Calculated properties

optB88-vdW//r2SCAN+rVV10 predicts that the reaction Hf(NMe2)4 → Hf(NMe2)3* + NMe2* (Hf(NMe2)4 = tetrakis(dimethylamido)hafnium) at a full inhibitor layer of butanal (bound by butanal → C4H7O* + ½ H2; 4.0 per nm²), less one molecule per cell, on pristine W(110) (1.48 nm² of surface per supercell) (remark: not checked against measurements) has a TS energy relative to separated reactants of -0.73 eV, an activation energy from the adsorbed state of 0.57 eV, a change in transition-state energy on inhibition, inhibited minus uninhibited, most favourable site on each surface of 2.23 eV and an energy of the adsorbed products relative to the separated reactants of -1.07 eV.

rev-vdW-DF2//r2SCAN+rVV10 gives the reaction MoF6 → MoF5* + F* at a full inhibitor layer of acetic acid (bound by AcOH + NH2* → C2H3O2* + NH3; 4.3 per nm²), less one molecule per cell, on amorphous Si3N4 with surface densities of 4.3 NH2 and 4.3 NH per nm² (1.16 nm² of surface per supercell) (remark: not checked against measurements; its edge-sharing tetrahedra may be unusually reactive; one patch of a glass that a learned potential made; the slab has a lower form) a TS energy relative to separated reactants of -0.05 eV, an activation energy from the adsorbed state of 0.48 eV, a change in transition-state energy on inhibition, inhibited minus uninhibited, most favourable site on each surface of 0.40 eV and an energy of the adsorbed products relative to the separated reactants of -0.95 eV.

r2SCAN+rVV10 gives the reaction WF6 → WF5* + F* at a full inhibitor layer of acetic acid (bound by AcOH + OH* → C2H3O2* + H2O; 5.4 per nm²) on a-Al2O3 with an OH site density of 7.2 sites/nm² (1.11 nm² of surface per supercell) (remark: not checked against measurements; from a constrained structure, not a true saddle; one patch of a glass that a learned potential made; the reference layer relaxed to a lower form; the slab has a lower form) a TS energy relative to separated reactants of 1.21 eV, an activation energy from the adsorbed state of 1.77 eV and a change in transition-state energy on inhibition, inhibited minus uninhibited, most favourable site on each surface of 2.67 eV.

optB88-vdW//r2SCAN+rVV10 predicts that the reaction HBpin → B(pin)* + H* (HBpin = pinacolborane) on pristine Ru(0001) (1.01 nm² of surface per supercell) (remark: r2SCAN+rVV10 missed its lab check on barriers; a higher saddle may lie on the way) has a TS energy relative to separated reactants of -1.46 eV and a largest local barrier along the path, from an on-path minimum of 0.02 eV.

HSE06-D3(BJ)//r2SCAN+rVV10 predicts that the reaction Hf(NMe2)4 → HfC8H24N4(H)* (in which the surface's O-H bond parts, with what it took from the surface in brackets; Hf(NMe2)4 = tetrakis(dimethylamido)hafnium) at a full inhibitor layer of trichloro(propyl)silane (bound by Si(nPr)Cl3 + H* → SiC3H7Cl2* + HCl; 2.5 per nm²) on amorphous HfO2 with 6.7 OH per nm² (1.19 nm² cell) (remark: not checked against measurements; one patch of a glass that a learned potential made) has a TS energy relative to separated reactants of -0.33 eV, an activation energy from the adsorbed state of 0.61 eV, a change in transition-state energy on inhibition, inhibited minus uninhibited, most favourable site on each surface of 2.15 eV and an energy of the adsorbed products relative to the separated reactants of -0.59 eV.

r2SCAN+rVV10 gives the reaction O-Hf(C5H5)(NMe2)2* + H → O-Hf(C5H5)(NMe2)* + HNMe2 (ligand's removal by a hydrogen atom; following O-H* + HfCp(NMe2)3 → O-Hf(C5H5)(NMe2)2* + HNMe2; the grafted Hf is bonded to one O of the surface) on α-cristobalite SiO2(101) with single silanols (one OH per surface Si) at 4.9 per nm² (slab model with a 1.63 nm² lateral cell) (remark: not checked against measurements) a transition state energy with respect to the isolated reactants of -0.34 eV.

r2SCAN+rVV10 gives the reaction Hf(NMe2)4 → C8H23HfN4* + H* (by C-H scission; Hf(NMe2)4 = tetrakis(dimethylamido)hafnium) at a full inhibitor layer of trichloro(propyl)silane (bound by Si(nPr)Cl3 → SiC3H7Cl2* + Cl*; 2.0 per nm²) on bare Cu(111) (1.48 nm² cell) (remark: not checked against measurements; an unconfirmed saddle; the inhibitors move aside, over an unknown barrier) a TS energy relative to separated reactants of -0.28 eV and an activation energy from the adsorbed state of 0.46 eV.

r2SCAN on r2SCAN+rVV10 geometries gives the reaction Si-O + H2O → Si-OH + H-O of one molecule with one Si-O bond in methylated silica glass (SiCOH) with three Si atoms for every two methyl groups (simulation cell Si27C18O45H54) (for one representative 1.62 Å Si–O bond, attacked Si coordinated by 3 O and 1 C, leaving O by 2 Si, Si–O–Si angle 150°) (remark: barely checked against measurements; the glass is a bond-switching model; probably about 0.2 eV too low, to judge by coupled cluster on molecules) a relative TS energy ΔE_TS (w.r.t. the gas-phase reactant and guest-free glass) of 1.65 eV and a reaction barrier measured from the molecule's most stable state beside the bond of 1.81 eV.

PBE0-D3(BJ) on r2SCAN+rVV10 geometries gives the reaction Zr-O + H2 → Zr-H + H-O of one molecule with one Zr-O bond in ZrO2 (amorphous) (single reaction site picked for a low TS: breaking bond 2.07 Å, first shell of attacked Zr 6 O, first shell of leaving O 3 Zr, angles to the bond at leaving atom 126° and 129°) (remark: barely checked against measurements; a learned potential made the glass; other bonds change too; probably about 0.2 eV too low, to judge by coupled cluster on molecules; the search is unsure in glasses with a metal; the attacked bond doesn't fully break; a higher saddle may lie on the way) a relative TS energy ΔE_TS (w.r.t. the gas-phase reactant and guest-free glass) of 0.85 eV and a reaction barrier measured from the molecule's most stable state beside the bond of 0.41 eV.

r2SCAN+rVV10 predicts that the reaction Ru(EtCp)2 → C14H17Ru* + H* (by C-H scission; Ru(EtCp)2 = bis(ethylcyclopentadienyl)ruthenium) at a full inhibitor layer of bis(dimethylamino)dimethylsilane (bound by SiMe2(NMe2)2 → SiC6H17N2* + ½ H2; 2.0 per nm²), less one molecule per cell, on bare Mo(110) (1.54 nm² cell) (remark: not checked against measurements; an unconfirmed saddle; the inhibitors move aside, over an unknown barrier) has a TS energy relative to separated reactants of -2.15 eV and a change in transition-state energy on inhibition, inhibited minus uninhibited, most favourable site on each surface of 0.94 eV.

HSE06-D3(BJ)//r2SCAN+rVV10 gives the reaction Ru(tmm)(CO)3 → Ru(tmm)(CO)2* + CO (Ru(tmm)(CO)3 = tricarbonyl(trimethylenemethane)ruthenium) at a full inhibitor layer of (dimethylamino)trimethylsilane (bound by SiMe3(NMe2) + H* → SiC3H9* + C2H7N; 3.9 per nm²), less one molecule per cell, on a-Ta2O5 with an OH site density of 4.7 sites/nm² (1.27 nm² of surface per supercell) (remark: not checked against measurements; one patch of a glass that a learned potential made; the slab has a lower form) a TS energy relative to separated reactants of 1.63 eV, an activation energy from the adsorbed state of 2.17 eV, a change in transition-state energy on inhibition, inhibited minus uninhibited, most favourable site on each surface of 0.98 eV, an energy of the adsorbed products relative to the separated reactants of 1.40 eV and a reaction energy from the separated reactants to the separated products of 1.41 eV.

rev-vdW-DF2 on r2SCAN+rVV10 geometries gives the reaction Si-Si + H2 → Si-H + H-Si of one molecule with one Si-Si bond in a-Si:H with 10 at.% H (H12Si108 model) (typical-bond average, N = 3) (remark: barely checked against measurements; a learned potential made the glass; some cells of the glass have a lower form; probably about 0.2 eV too low, to judge by coupled cluster on molecules) a relative TS energy ΔE_TS (w.r.t. the gas-phase reactant and guest-free glass) of 1.91 eV.

r2SCAN on r2SCAN+rVV10 geometries gives the reaction Si-H + H2O → Si-OH + H2 of one molecule with one Si-H bond in hydrogenated amorphous silicon carbon nitride (SiCN:H) with 21 at.% H (model composition Si46N32C26H28) (lowest value found among bonds of this type) (remark: barely checked against measurements; the glass is a bond-switching model; this glass's gap and easiest reactions may be those of defects; probably about 0.2 eV too low, to judge by coupled cluster on molecules) a relative TS energy ΔE_TS (w.r.t. the gas-phase reactant and guest-free glass) of 0.98 eV.

HSE06-D3(BJ)//r2SCAN+rVV10 gives the reaction O-[C4H12NSi]* + Ru(EtCp)2 → O-Ru(EtCp)* + [C4H12NSi]EtCp* (Ru(EtCp)2 = bis(ethylcyclopentadienyl)ruthenium) at a full inhibitor layer of bis(dimethylamino)dimethylsilane (bound by SiMe2(NMe2)2 + H* → SiC4H12N* + C2H7N; 2.0 per nm²) on a-TiO2 with an OH site density of 4.1 sites/nm² (1.46 nm² of surface per supercell) (remark: not checked against measurements; one patch of a glass that a learned potential made) a TS energy relative to separated reactants of 2.75 eV, an activation energy from the adsorbed state of 3.65 eV and an energy of the adsorbed products relative to the separated reactants of 1.91 eV.

optB88-vdW//r2SCAN+rVV10 gives the reaction [C4H7O]* + MoF6 → F* + [C4H7O]MoF5* at a full inhibitor layer of butanal (bound by butanal → C4H7O* + ½ H2; 5.6 per nm²) on clean TiN(100) (1.78 nm² of surface per supercell) (remark: not checked against measurements; from a constrained structure, not a true saddle; the top may be a constrained point on the way into the layer) a TS energy relative to separated reactants of -0.14 eV.

rev-vdW-DF2 on r2SCAN+rVV10 geometries gives the reaction Si-Si + H2 → Si-H + H-Si of one molecule with one Si-Si bond in hydrogenated a-SiC containing 42 atom % H (Si40C44H60 supercell) (typical-bond average, N = 3) (remark: barely checked against measurements; the glass is a bond-switching model; probably about 0.2 eV too low, to judge by coupled cluster on molecules; at some sites a higher saddle may lie on the way; at some sites the search may have missed a lower form) a relative TS energy ΔE_TS (w.r.t. the gas-phase reactant and guest-free glass) of 2.95 eV.